First-principles data

Crystal & Case & Theory & Bader atomic charge of the Ir atom taking part in the reaction, at the transition state [e] & Bader atomic charge of the Hf atom taking part in the reaction, at the transition state [e] & Bader atomic charge of the Cl atom taking part in the reaction, at the transition state [e] \\
\hline
bare Ir(111) & reaction HfCl4 → HfCl3* + Cl* at a full inhibitor layer of aniline (bound by aniline → aniline*; 1.3 per nm²), less one molecule per cell,, 1.59 nm² cell & r2SCAN+rVV10 & 0.02 & 2.23 & -0.49 \\